Computed values

unfunctionalized AlN(10-10), ordered monolayer of the carboxylic acid C7H5F9O2 (R-COOH → RCOO* + H*, R = 1H,1H,2H,2H-perfluorohexyl, H* on a surface anion), grafting density 2.59 molecules/nm², 2 per simulation cell by r²SCAN+rVV10 on rev-vdW-DF2 geometries (remark: this kind of calculation missed its lab check; such changes were mostly too negative) => change in work function on coating (the step in the vacuum level, with no band bending) -0.11 eV
unmodified copper (100), ordered monolayer of the sulfonic acid C6H6O3S (R-SO3H → RSO3* + ½ H2, R = phenyl), grafting density 5.26 molecules/nm², 2 per simulation cell by rev-vdW-DF2 (remark: this kind of calculation missed its lab check; such changes were mostly too negative) => change in work function on coating -1.74 eV